Computed values

Task: estimate the r²SCAN result for TaAl3 [I4/mmm] (D022 structure, in biaxial tension in (001), equal strains in the plane, free along its normal).
Answer: Ta-Al bond length (most elongated bond) under a biaxial strain of 10% 2.981 angstrom, Ta-Al bond length (most elongated bond) under a biaxial strain of 12% 3.036 angstrom, Ta-Al bond length (most elongated bond) under a biaxial strain of 14% 3.090 angstrom, Ta-Al bond length (most elongated bond) under a biaxial strain of 15% 3.117 angstrom and Ta-Al bond length (most elongated bond) under a biaxial strain of 16% 3.144 angstrom